DFT results

Compound  Space group  System  Theory  Remark  Result
Cd$_{2}$OSe  I-42d  F$_{\mathrm{Se}}$  r2SCAN with HSE06 band edges  Its formation energy is below zero at every Fermi level, so either the crystal takes up this defect in bulk, or a competing phase that would limit it isn't listed  charge-state transition level (+/0) referenced to the VBM 0.83 eV; donor ionization energy (+/0) 0.01 eV
Cu$_{2}$O  Pn-3m  Zn$_{\mathrm{Cu}}$  r2SCAN with HSE06 band edges  further charges may be stable  charge-state transition level (+/0) referenced to the VBM 1.29 eV; donor ionization energy (+/0) 0.74 eV
2H-MoS$_{2}$  -  Y$_{\mathrm{Mo}}$  hybrid DFT (HSE06)  further charges may be stable  acceptor ionization energy (0/−) 0.14 eV; charge-state transition level (0/−) under the CBM 1.32 eV
C$_{7}$H$_{14}$N$_{2}$O$_{4}$  P-1  Vac$_{\mathrm{H}}$  DD-RSH-CAM  -  charge-state transition level (+/0) referenced to the VBM 2.29 eV; donor ionization energy (+/0) 5.95 eV; acceptor ionization energy (0/−) 3.80 eV; charge-state transition level (0/−) under the CBM 4.44 eV
monoclinic AlNbO4  C2/m  Nb on Al's site  hybrid DFT (HSE06)  -  charge-state transition level (−/2−) referenced to the VBM 4.54 eV; charge-state transition level (−/2−) under the CBM 0.13 eV
2H-WSe$_{2}$  -  Zn$_{\mathrm{W}}$  DD-RSH-CAM  further charges may be stable  charge-state transition level (+/0) referenced to the VBM 0.01 eV; donor ionization energy (+/0) 1.51 eV; acceptor ionization energy (0/−) 0.38 eV; charge-state transition level (0/−) under the CBM 1.14 eV; charge-state transition level (−/2−) referenced to the VBM 1.20 eV; charge-state transition level (−/2−) under the CBM 0.32 eV
Fr$_{2}$ZrW$_{3}$O$_{12}$  C2  Zr$_{\mathrm{i}}$  r2SCAN with HSE06 band edges  -  charge-state transition level (4+/3+) referenced to the VBM 2.99 eV; charge-state transition level (4+/3+) under the CBM 1.40 eV
ordered Ga$_{0.25}$Al$_{0.75}$N  Pmn2$_{1}$  H$_{\mathrm{i}}$  DD-RSH-CAM  -  charge-state transition level (+/−) referenced to the VBM 3.73 eV; charge-state transition level (+/−) under the CBM 2.00 eV
Na2Se3  Pnma  I on Se's site, site 4c at 0.02 0.25 0.65  r2SCAN with HSE06 band edges  further charges may be stable  charge-state transition level (+/−) referenced to the VBM 0.49 eV; charge-state transition level (+/−) under the CBM 0.90 eV
zircon LuVO$_{4}$  -  Mg$_{\mathrm{Lu}}$  r2SCAN with HSE06 band edges  further charges may be stable  acceptor ionization energy (0/−) 0.96 eV; charge-state transition level (0/−) under the CBM 3.52 eV
orthorhombic Sb$_{2}$Se$_{3}$  Pnma  Er$_{\mathrm{Sb}}$, Wyckoff position 4c at (0.03, 0.25, 0.17)  r2SCAN+rVV10 with HSE06 band edges  4f levels left out  charge-state transition level (2+/0) referenced to the VBM 0.25 eV; charge-state transition level (2+/0) under the CBM 1.16 eV; charge-state transition level (0/2−) under the CBM 0.16 eV
zinc-blende InP  F-43m  C$_{\mathrm{P}}$-Be$_{\mathrm{In}}$  hybrid DFT (HSE06)  Be_In–C_P(+3) has rearranged away from the named sites  charge-state transition level (3+/−) referenced to the VBM 0.26 eV; charge-state transition level (3+/−) under the CBM 1.09 eV
Ba2ZnBi2  Ibam  Li on Zn's site  hybrid DFT (HSE06)  -  acceptor ionization energy (0/−) 0.01 eV; charge-state transition level (0/−) under the CBM 0.54 eV
TiSnO$_{3}$  P2$_{1}$/m  Ti$_{\mathrm{Sn}}$  r2SCAN+rVV10 with HSE06 band edges  -  charge-state transition level (0/2−) referenced to the VBM 2.50 eV; charge-state transition level (0/2−) under the CBM 0.58 eV; charge-state transition level (2−/3−) referenced to the VBM 2.58 eV; charge-state transition level (2−/3−) under the CBM 0.50 eV
K$_{2}$Ca$_{6}$Si$_{4}$O$_{15}$  P2/c  Vac$_{\mathrm{Si}}$, Wyckoff site 4g, x = 0.22, y = 0.21, z = 0.24  r2SCAN with HSE06 band edges  -  charge-state transition level (3−/4−) referenced to the VBM 3.73 eV; charge-state transition level (3−/4−) under the CBM 2.93 eV
Ti$_{3}$O$_{3}$N$_{2}$  Cm  C$_{\mathrm{N}}$, site at 0.56 0 0.36, multiplicity 2, Wyckoff letter a  r2SCAN with HSE06 band edges  further charges may be stable  charge-state transition level (3+/−) referenced to the VBM 1.66 eV; charge-state transition level (3+/−) under the CBM 1.32 eV
wolframite-type GaTaO4  P2/c  W on Ta's site  DD-RSH-CAM  -  charge-state transition level (2−/3−) referenced to the VBM 5.81 eV; charge-state transition level (2−/3−) under the CBM 0.54 eV
BiSbTe$_{3}$  P2/m  Vac$_{\mathrm{Bi}}$  hybrid DFT (HSE06)  -  charge-state transition level (+/3−) referenced to the VBM 0.20 eV; charge-state transition level (+/3−) under the CBM 0.45 eV
zinc-blende GaAs  -  H$_{\mathrm{i}}$-Vac$_{\mathrm{As}}$  hybrid DFT (HSE06)  v_As–H_i(-2) can rearrange into a lower defect; v_As–H_i can rearrange into a lower defect  charge-state transition level (0/2−) referenced to the VBM 1.11 eV; charge-state transition level (0/2−) under the CBM 0.24 eV
perovskite BiInO$_{3}$  Pna2$_{1}$  H$_{\mathrm{i}}$  r2SCAN with HSE06 band edges  -  charge-state transition level (+/−) referenced to the VBM 3.05 eV; charge-state transition level (+/−) under the CBM 1.13 eV
BaDy2PdO5  P4/mbm  Pd vacancy  hybrid DFT (HSE06)  4f levels left out  charge-state transition level (0/2−) referenced to the VBM 0.87 eV; charge-state transition level (0/2−) under the CBM 3.02 eV
ordered CuIn$_{0.5}$Al$_{0.5}$Se$_{2}$  I-42m  Mg$_{\mathrm{In}}$  r2SCAN with HSE06 band edges  -  acceptor ionization energy (0/−) 0.08 eV; charge-state transition level (0/−) under the CBM 1.10 eV
PrOBr  P4/nmm  Pr$_{\mathrm{i}}$  hybrid DFT (HSE06)  4f levels left out  charge-state transition level (3+/2+) referenced to the VBM 2.52 eV; charge-state transition level (3+/2+) under the CBM 3.01 eV; charge-state transition level (2+/+) referenced to the VBM 3.39 eV; charge-state transition level (2+/+) under the CBM 2.14 eV; charge-state transition level (+/0) referenced to the VBM 3.95 eV; donor ionization energy (+/0) 1.58 eV
K6Si2O7  P21/c  Ba on K's site, site 4e at 0.29 0.53 0.05  hybrid DFT (HSE06)  -  charge-state transition level (+/0) referenced to the VBM 5.11 eV; donor ionization energy (+/0) 0.14 eV
ordered ZnSe$_{0.25}$S$_{0.75}$  P-43m  Vac$_{\mathrm{Se}}$  r2SCAN with HSE06 band edges  -  charge-state transition level (2+/0) referenced to the VBM 1.50 eV; charge-state transition level (2+/0) under the CBM 1.53 eV; acceptor ionization energy (0/−) 2.69 eV; charge-state transition level (0/−) under the CBM 0.34 eV; charge-state transition level (−/2−) referenced to the VBM 2.72 eV; charge-state transition level (−/2−) under the CBM 0.31 eV
MgMoTeO$_{6}$  P2$_{1}$2$_{1}$2  Mg$_{\mathrm{Te}}$  hybrid DFT (HSE06)  further charges may be stable  charge-state transition level (0/2−) referenced to the VBM 1.65 eV; charge-state transition level (0/2−) under the CBM 2.54 eV
MgBeSn$_{2}$P$_{4}$  I-4  Mg$_{\mathrm{Sn}}$, 2d position, fractional coordinates 0, 0.5, 0.75  r2SCAN with HSE06 band edges  further charges may be stable  charge-state transition level (−/2−) referenced to the VBM 0.33 eV; charge-state transition level (−/2−) under the CBM 1.55 eV
SiO$_{2}$  I-42d  C$_{\mathrm{O}}$  r2SCAN with HSE06 band edges  -  charge-state transition level (−/2−) referenced to the VBM 7.69 eV; charge-state transition level (−/2−) under the CBM 0.02 eV
Ra2SrSe3  P-3m1  Ra vacancy  r2SCAN+rVV10 with HSE06 band edges  -  charge-state transition level (−/2−) referenced to the VBM 0.98 eV; charge-state transition level (−/2−) under the CBM 1.98 eV
smithsonite (ZnCO3)  R-3c  F on O's site  DD-RSH-CAM  -  charge-state transition level (+/0) referenced to the VBM 5.71 eV; donor ionization energy (+/0) 2.49 eV; acceptor ionization energy (0/−) 5.90 eV; charge-state transition level (0/−) under the CBM 2.30 eV
ordered MgTe$_{0.5}$S$_{0.5}$  P3m1  H$_{\mathrm{i}}$  r2SCAN+rVV10 with HSE06 band edges  -  charge-state transition level (+/−) referenced to the VBM 1.15 eV; charge-state transition level (+/−) under the CBM 1.25 eV
Li4TaNb3O12  R3  Ta on Nb's site, site 3a at 0 0 0.11  r2SCAN with HSE06 band edges  further charges may be stable; Its formation energy is below zero at every Fermi level, so either the crystal takes up this defect in bulk, or a competing phase that would limit it isn't listed  charge-state transition level (4+/0) referenced to the VBM 0.86 eV; charge-state transition level (4+/0) under the CBM 4.18 eV